DFT results

InGaZnO4 with an amorphous structure, Ga atom (bonded to 5 O; to 6 O without the defect; 2.45 Å from the defect) at an O vacancy holding one H (charge -1; as H on metal; the missing O was bonded to 1 In, 2 Ga and 1 Zn; nearest metals Zn at 1.8 Å, Ga at 2.2 Å, Ga at 2.4 Å, In at 2.5 Å and Ga at 2.9 Å) by DFT (r2SCAN) (remark: such values missed their lab check; a learned potential made the glass; it may ionize in a larger cell; metals trap two of the electrons, and in HSE06 such forms are almost never as stable as charge +1; includes a lasting rearrangement of the glass) -> C_Q(⁷¹Ga) 27.8 MHz, asymmetry η_Q of the quadrupole coupling tensor 0.38